Pt3Fe3TaSc (space group #115); LDA; near-Fermi-level density of states (DOS, window half-width ≈ 0.2 eV): 0.691 states/eV per atom; near-EF spin polarization: -83.26 %; largest local magnetic moment (spin contribution): 2.213 μ_B
anhydrite (CaSO4), uniaxial strain ∥ [100]: +1.6%, transverse dimensions constant; MACE-MPA-0 (machine-learned potential); energy difference ΔE with respect to the unstrained lattice: 1.004 meV per atom; uniaxial stress (tension positive): 1.460 GPa
SnGe5Si2 (space group R3m), at 1.5 GPa; PBE; theoretical E_gap: 0.0 eV
CrB-type YSi (space group #63); r²SCAN; near-Fermi-level density of states (DOS, window half-width ≈ 0.2 eV): 0.474 states/eV per atom; average vF: 4.801 10⁵ m/s